| crystal | space group | case | method | remark | result |
|---|---|---|---|---|---|
| Be4As2Te | I-4m2 | - | r2SCAN | - | compression modulus 75 GPa |
| sperrylite (PtAs2) | - | (201) surface plane | r2SCAN | may be polar | surface energy 1.53 J/m² |
| Sc3Zn2AlB12 | P6/mmm | - | r2SCAN | - | mean atomic volume 9.4 Å³/atom |
| Hf5Si3 | I4/mcm | - | PBEsol | - | rigidity modulus 87 GPa; Young's modulus E 217 GPa |
| MgZnAl2Sb2Te2 | P21 | gap: HSE06, wavelength: 633, thickness: 500 | r2SCAN with independent particles and HSE06's gap | - | spread in the absorption edge across light polarizations 0.10 eV; linear absorption coefficient at a wavelength of 633 nm 0.00 per μm; theoretical maximum solar cell efficiency for a film 500 nm thick 14.2 %; IPA optical dielectric constant 8.00 |
| Cs3AlO3 | P21/c | (100) surface | r2SCAN | - | surface energy 0.19 J/m² |
| Ca2Cu2OI5 | C2/m | - | HSE06 | - | theoretical bandgap energy 2.72 eV |
| (001) ThReCo surface | Imma | - | r2SCAN | - | surface energy 2.12 J/m² |
| CoFe4Te4 | Pmm2 | double counting: fixed, bands: r2scan, kelvin: 600 | r2SCAN+DMFT at 600 K with a fixed double counting | - | change in resistivity ρ on lowering the assumed scattering rate from Γ to Γ/10 1 %; DMFT power factor in the paramagnetic state at 600 K 0.8 μW/(cm K²); κel (DMFT, PM phase, T = 600 K) 4.2 W/(m·K) |
| ScPt3B | Cmm2 | - | PBEsol | - | ρ_calc 14.68 g/cm^3; DOS at EF 0.30 per eV per atom |
| (010) LiAgTe6 surface | P1 | - | r2SCAN+rVV10 | - | surface energy 0.36 J/m² |
| TlEr2TaW2O12 | C2/c | - | PBE0 | 4f moments left out | magnetization M 0.00 Bohr magnetons per atom |
| MgZn2O3 | P63mc | temperature: 300 | r2SCAN | - | c-axis phonon thermal conductivity κph at T = 300 K (Boltzmann transport equation, r²SCAN meta-GGA) 25.75 W/(m·K) |
| Mo4BP3 | P63/mmc | - | PBEsol | - | E_form -0.62 eV per atom |
| HfSnO4 | Cmmm | temperature: 300 | HSE06 | - | maximum directional lattice thermal conductivity κ_lat at T = 300 K (BTE with HSE06 force constants) 47.87 W/(m·K); mean phonon thermal conductivity κph at 300 K for isotopically pure material (Boltzmann transport, HSE06) 34.34 W/(m·K); 4ph share of the total scattering rate of heat-carrying phonons at 300 K (HSE06 phonon BTE) 3.5 %; HSE06 BTE mean free path Λ50 at 50% thermal conductivity accumulation at 300 K 77.6 nm; lattice contribution to the a-axis thermal conductivity at 300 K (HSE06 + BTE) 25.49 W/(m·K); BTE-calculated LTC along the b axis at 300 K using HSE06 27.72 W/(m·K) |
| BaPr5P4 | P-3m1 | non-spin-polarized | r2SCAN+rVV10 | - | E_form -1.38 eV per atom |
| half-Heusler MgCuSn | - | - | r2SCAN | - | width of the transparency window above the lowest plasmon 0.02 eV; bandwidth of hyperbolic dispersion 0.00 eV; C*ab 39; CIELAB L* 55; a* value 23; b* (yellowness/blueness) -31 |
| TiMnPt2Si2 | Pmn21 | - | r2SCAN | - | magnetization M 0.55 Bohr magnetons per atom |
| (001) Ta3As2 surface | I4/mmm | - | r2SCAN+rVV10 | - | WF 4.59 eV |
| PdZn3 | I4/mmm | spin-orbit: if heavy | r2SCAN | - | 300 K resistivity of 8-nm-wide square nanowires from r2SCAN, corrected for spin-orbit interaction where applicable 19.1 micro-ohm cm |
| Cs4CdGa12Sb6P4 | Cm | - | r2SCAN | - | compression modulus 50 GPa |
| TlCuPTeSe2 | P21/c | - | r2SCAN | - | compression modulus 20 GPa |
| (10-11) Ba2NiTeO6 surface | P-3m1 | - | r2SCAN+U | - | ionization potential 4.61 eV |
| ordered Hg0.5Zn0.5Te | R3m | - | HSE06 | - | theoretical bandgap energy 0.77 eV |